{"compound": "Mn2AuZn", "space_group": "P4/mmm", "system": "+1% uniaxial strain along [110]", "method": "SevenNet-l3i5 (machine-learned potential)", "remark": "doubtful: it relaxed to a cell whose proportions differ from the given one's by over 8%", "energy relative to the unstrained cell [meV/atom]": 0.475, "uniaxial stress, positive in tension [GPa]": 0.984}
{"compound": "CaNi2SbBi", "space_group": "P4/nmm", "method": "DFT-PBE", "largest spin moment on one atom [μB]": 0.000}
{"compound": "HfZr5N6", "space_group": "Cm", "system": "(001) plane strained biaxially by -2.4%", "method": "DFT-r2SCAN", "density of states within about 0.4 eV of the Fermi level [states/eV per atom]": 0.228}
{"compound": "CdZrO3", "space_group": "R3c", "system": "+1% biaxial strain in the (10-10) plane, other dimensions held", "method": "DFT-PBEsol", "mean distance to the nearest neighbour [Å]": 2.100, "shortest distance from Zr to its first shell of neighbours [Å]": 2.063, "longest distance from Zr to its first shell of neighbours [Å]": 2.182}
{"compound": "SnO2", "space_group": "P3221", "method": "DFT-PBEsol", "formation energy [eV/atom]": -1.35, "lab value": "SnO2 (P42/mnm): formation enthalpy = -577.6 kJ/mol (298 K)"}
{"compound": "SrPd2As2", "space_group": "I4/mmm", "system": "at 8 GPa", "method": "WC", "computed band gap [eV]": 0.00, "lab value": "SrPd2As2 (ThCr2Si2 type, collapsed tetragonal, I4/mmm) at ambient pressure: band gap = 0 eV (a metal, no gap)"}
{"compound": "Fe3NiO4", "space_group": "Pmmm", "system": "+2% biaxial strain in the (001) plane, other dimensions held", "method": "DFT-PBEsol", "largest spin moment on one atom [μB]": 3.668, "mean in-plane stress, positive in tension [GPa]": 10.35}
{"compound": "Sn2TiGeS4Se4", "space_group": "C2", "method": "PBEsol0", "computed band gap [eV]": 2.68}
{"compound": "InAlSb2", "space_group": "R3m", "system": "-1% [0001] uniaxial strain", "method": "CHGNet 0.3.0 (machine-learned potential)", "volume [Å³/atom]": 33.1}
{"compound": "CdZnS2", "space_group": "P3m1", "system": "25% unlike-species pairs, P3m1 ordering", "method": "DFT-PBEsol", "volume [Å³/atom]": 21.9}
{"compound": "InAlO3", "space_group": "P63/mmc", "method": "GW (G₀W₀@PBE)", "computed smallest direct gap [eV]": 4.433}
{"compound": "Co2Fe2Ru2O9", "space_group": "P-3c1", "method": "DFT-r2SCAN", "magnetic moment [μB/atom]": 0.00}
{"compound": "CdNi2O4", "space_group": "Fd-3m", "system": "spins ferromagnetic", "method": "DFT-PBEsol", "volume [Å³/atom]": 10.7}
{"compound": "Li3Ni3AgO8", "space_group": "R-3m", "method": "SevenNet-l3i5 (machine-learned potential)", "remark": "without LO-TO splitting", "highest zone-center phonon [cm-1]": 472}
{"compound": "Mn2SSe", "space_group": "R-3m", "system": "(0001) plane strained biaxially by +1.5%", "method": "DFT-PBEsol", "largest spin moment on one atom [μB]": 3.935, "energy relative to the unstrained cell [meV/atom]": 2.653, "mean in-plane stress, positive in tension [GPa]": 1.916}
{"compound": "Sc4GaN5", "space_group": "C2/m", "method": "DFT-PBE", "computed smallest direct gap [eV]": 1.287}